Calculated properties

Formula & Space group & Case & Theory & Remark & Result \\
\hline
Ba$_{2}$CoP$_{2}$O$_{8}$ & C2/m, No. 12 & - & PBE+U & - & lattice constant a 12.26 angstrom; cell length b 5.241 angstrom; cell parameter along the c axis 6.970 angstrom; conventional unit cell angle β 105.3 ° \\
Be2NiInAl2 & Pm & at 12 GPa & DFT (PBE) & doubtful: the cells may differ in a second way, such as a distortion that only some of them made, so their differences needn't come from the stated change & lattice constant a 5.484 angstrom; cell length b 5.368 angstrom; cell parameter along the c axis 5.985 angstrom; avg. NN distance r$_{NN}$ 2.230 angstrom; average distance from the In site to its 12 nearest neighbors 2.779 angstrom \\